{"formula": "rhombohedral Bi2Te3", "sg": "R-3m, #166", "case": "Hf at the Bi position (Hf_Bi)", "xc": "DD-RSH-CAM", "remark": "a further charge may be stable; this method missed its lab check", "maximum stable charge state, q_max [e]": 1, "minimum stable charge q_min [e]": 0.00}
{"formula": "stibnite Sb2S3", "case": "Ar interstitial (Ar_i)", "xc": "r2SCAN+rVV10 with HSE06 band edges", "remark": "the carriers may be the host's own; a lower state may be missing; the guest may have taken a host atom's site; a further charge may be stable", "maximum stable charge state, q_max [e]": 2}
{"formula": "3R-MoS2", "sg": "R3m", "case": "interstitial C", "xc": "HSE", "remark": "a lower state may be missing; this method missed its lab check", "maximum stable charge state, q_max [e]": 0.00}
{"formula": "tetragonal Al2SbAs", "sg": "P-4m2, #115", "case": "Mo at the Al position (Mo_Al), atomically ordered alloy", "xc": "DD-RSH-CAM", "maximum stable charge state, q_max [e]": 1}